N2VW [P3m1, No. 156], Ti(V) (site 3 of 3), substitution level 1/12 by HSE06 -> density of states N(E) averaged over approximately EF ± 0.4 eV 0.327 states/eV per atom
Ti2SbS [R3m] by r2SCAN -> density of states N(E) averaged over approximately EF ± 0.4 eV 0.644 states/eV per atom
O3Ti2 [Immm, No. 71], N(O) (site 1 of 2), substitution level 1/27 by HISS (remark: doubtful: the cell isn't fully relaxed) -> density of states N(E) averaged over approximately EF ± 0.4 eV 0.116 states/eV per atom
Co2CuNb3 [P4/mmm, No. 123] by BEEF-vdW -> density of states N(E) averaged over approximately EF ± 0.4 eV 1.052 states/eV per atom
Au3Ag2In [P-6m2] by HSE12s -> density of states N(E) averaged over approximately EF ± 0.4 eV 0.244 states/eV per atom
HfFe4Al8 [I4/mmm], Mn substituting for Fe, 6.25% Mn by r2SCAN -> density of states N(E) averaged over approximately EF ± 0.4 eV 0.441 states/eV per atom, spin polarization near the Fermi level -24.53 %, total magnetic moment per cell 25.87 μB, maximum atom-resolved spin moment 2.472 μB
Ba2GaMg2 [C2/c, No. 15], Ga(Mg)×, 40-atom simulation cell by PBEsol (remark: doubtful: it relaxed to a cell whose proportions differ from the given one's by over 8%) -> density of states N(E) averaged over approximately EF ± 0.4 eV 0.698 states/eV per atom
ordered W0.5Mo0.5Al5 [P312, No. 149], V(Al)× (site 2 of 5), 36-atom simulation cell by PBEsol (remark: doubtful: the average over energy may be far from the value at the Fermi level itself, and can even change the other way) -> density of states N(E) averaged over approximately EF ± 0.4 eV 0.328 states/eV per atom
CuMnS4Zr [Imma, No. 74], V(Zr)×, 28-atom simulation cell by HSE06 -> density of states N(E) averaged over approximately EF ± 0.4 eV 0.248 states/eV per atom, spin polarization near the Fermi level 92.07 %, total magnetic moment per cell 12 μB, maximum atom-resolved spin moment 3.886 μB
N5Ti2VZr2 [R-3m, No. 166], Vac(Ti)×, 40-atom simulation cell by LDA -> density of states N(E) averaged over approximately EF ± 0.4 eV 0.406 states/eV per atom
A15 AuTi3, Cr(Ti), substitution level 1/24 by r2SCAN (remark: doubtful: the cells may be in different spin or electronic states, so their differences needn't come from the stated change) -> density of states N(E) averaged over approximately EF ± 0.4 eV 0.842 states/eV per atom, total magnetic moment per cell 0.603 μB
Co5In2Ni [Cm] by SOGGA -> density of states N(E) averaged over approximately EF ± 0.4 eV 1.148 states/eV per atom, spin polarization near the Fermi level -62.16 %, maximum atom-resolved spin moment 1.825 μB
AgIn5La [P4/mmm, No. 123], La(Ag)×, 28-atom simulation cell by r2SCAN -> density of states N(E) averaged over approximately EF ± 0.4 eV 0.479 states/eV per atom
Pt3Ti2Zn2 [R-3m, No. 166] by HSE06 -> density of states N(E) averaged over approximately EF ± 0.4 eV 0.388 states/eV per atom
Rh4Sc3Zn [R-3m, No. 166], Hf(Sc) (14-fold site), substitution level 1/12 by PBEsol -> density of states N(E) averaged over approximately EF ± 0.4 eV 0.299 states/eV per atom
C6N2Ti7W [Pm, No. 6], Pb(Ti) (site 1 of 7), substitution level 1/14 by PBEsol -> density of states N(E) averaged over approximately EF ± 0.4 eV 0.307 states/eV per atom
OZr2 [P312, No. 149], V(Zr)× (site 1 of 2), 36-atom simulation cell by HISS -> density of states N(E) averaged over approximately EF ± 0.4 eV 0.277 states/eV per atom
CrGa6La2 [Fm-3m, No. 225], V(La)×, 36-atom simulation cell by N12 (remark: not the ground state) -> density of states N(E) averaged over approximately EF ± 0.4 eV 0.573 states/eV per atom
Fe3Al [Fm-3m], Sc substituting for Fe (next to 4 Al and 4 Fe), 1 in 24 by PBEsol -> density of states N(E) averaged over approximately EF ± 0.4 eV 1.002 states/eV per atom, spin polarization near the Fermi level -22.14 %, total magnetic moment per cell 42.8 μB, maximum atom-resolved spin moment 2.334 μB
Pt3V [P6_3/mmc, No. 194] by r2SCAN -> density of states N(E) averaged over approximately EF ± 0.4 eV 0.902 states/eV per atom, spin polarization near the Fermi level 42.86 %, maximum atom-resolved spin moment 1.234 μB [measured: Pt3V (phase not stated): ordered moment = 1 μB (for V, 1.7 K, atomically ordered)]
Ag4Cu4O5P [C2, No. 5], closely spaced impurity pair by PBEsol -> density of states N(E) averaged over approximately EF ± 0.4 eV 0.271 states/eV per atom, total magnetic moment per cell 0.099 μB, maximum atom-resolved spin moment 0.353 μB
CaNbO3 [R3c, No. 161], Fe(Ca), substitution level 1/6 by r²SCAN+rVV10 -> density of states N(E) averaged over approximately EF ± 0.4 eV 0.307 states/eV per atom, spin polarization near the Fermi level -34.05 %, maximum atom-resolved spin moment 3.328 μB
CuGe2LaNi [Cmme, No. 67], Si(Ge) (5-fold site), substitution level 1/12 by PBEsol -> density of states N(E) averaged over approximately EF ± 0.4 eV 0.448 states/eV per atom
Bi2Hf3NiZr3 [P31m, No. 157] by SCAN -> density of states N(E) averaged over approximately EF ± 0.4 eV 0.711 states/eV per atom